Simulation summary

formula	theory	remark	result
interface between SbY and Al2O3	r²SCAN	a learned potential made the glass; this method failed a lab check: effective work function on HfO₂	effective work function 3.48 eV
interface between AuRe and SiO2	r²SCAN	a learned potential made the glass	effective work function 4.46 eV; work function of the parted electrode 4.72 eV; unrelaxed work of separation 0.139 J/m²
interface between Pt3W and HfO2	r²SCAN	a learned potential made the glass; this method failed a lab check: effective work function on HfO₂	effective work function 4.61 eV
BaMo on amorphous Al2O3	r²SCAN	a learned potential made the glass; this method failed a lab check: effective work function on HfO₂	effective work function 3.22 eV
interface between Mo and HfSiO4	r²SCAN	a learned potential made the glass; this method failed a lab check: effective work function on HfO₂	effective work function 4.04 eV
interface between Co3Ir and Al2O3	r²SCAN	a learned potential made the glass; this method failed a lab check: effective work function on HfO₂	effective work function 4.76 eV
interface between CrTa and ZrO2	r²SCAN	a learned potential made the glass; this method failed a lab check: effective work function on HfO₂	effective work function 3.97 eV
interface between GaV and Al2O3	r²SCAN	a learned potential made the glass; this method failed a lab check: effective work function on HfO₂	effective work function 4.21 eV
interface between IrZr and HfO2	r²SCAN	a learned potential made the glass; this method failed a lab check: effective work function on HfO₂	effective work function 3.81 eV
interface between RuW and HfO2	r²SCAN	a learned potential made the glass; this method failed a lab check: effective work function on HfO₂	effective work function 4.09 eV
interface between Hf3Ti and ZrO2	r²SCAN	a learned potential made the glass; this method failed a lab check: effective work function on HfO₂	effective work function 3.74 eV
interface between BeRu and HfO2	r²SCAN	a learned potential made the glass; this method failed a lab check: effective work function on HfO₂	effective work function 4.16 eV
Sr3Ta on amorphous SiO2	r²SCAN	a learned potential made the glass	effective work function 2.72 eV; work function of the parted electrode 2.51 eV
interface between Sc3Ti and HfO2	r²SCAN	a learned potential made the glass; this method failed a lab check: effective work function on HfO₂	effective work function 3.30 eV
interface between Ga and Al2O3	r²SCAN	a learned potential made the glass; this method failed a lab check: effective work function on HfO₂	effective work function 3.98 eV
Ta3Ir on amorphous HfO2	r²SCAN	a learned potential made the glass; this method failed a lab check: effective work function on HfO₂	effective work function 3.77 eV
Tl3Co on amorphous HfO2	r²SCAN	a learned potential made the glass; this method failed a lab check: effective work function on HfO₂	effective work function 3.88 eV
Bi3Ir on amorphous HfO2	r²SCAN	a learned potential made the glass; this method failed a lab check: effective work function on HfO₂	effective work function 4.35 eV
interface between W3Au and Al2O3	r²SCAN	a learned potential made the glass; this method failed a lab check: effective work function on HfO₂	effective work function 4.46 eV
interface between W3Cd and Al2O3	r²SCAN	a learned potential made the glass; this method failed a lab check: effective work function on HfO₂	effective work function 4.13 eV
interface between Sb3Ru and HfSiO4	r²SCAN	a learned potential made the glass; this method failed a lab check: effective work function on HfO₂	effective work function 4.82 eV
Zr3Pd on amorphous SiO2	r²SCAN	a learned potential made the glass	effective work function 3.71 eV; work function of the parted electrode 3.40 eV; unrelaxed work of separation 2.53 J/m²
interface between NiTa and SiO2	r²SCAN	a learned potential made the glass	effective work function 4.06 eV; work function of the parted electrode 4.32 eV; unrelaxed work of separation 1.02 J/m²
interface between Al3Ba and SiO2	r²SCAN	a learned potential made the glass	effective work function 2.96 eV; work function of the parted electrode 2.19 eV; unrelaxed work of separation 1.30 J/m²